{"compound": "intermetallic TiIr2Ni", "space_group": "I-4m2", "method": "RPA@PBEsol", "remark": "doubtful: it includes the strain energy of another functional's geometry", "ΔHf [eV atom⁻¹]": -0.5}
{"compound": "Ba4Pd4Li3CdZn4", "space_group": "R3m", "method": "r2SCAN", "ρ [g/cm3]": 5.681, "average nearest-neighbor distance [Å]": 2.744, "cell parameter a [Å]": 9.041, "unit-cell parameter c [Å]": 16.97, "mean Cd-site bond distance (CN = 6) [Å]": 2.793}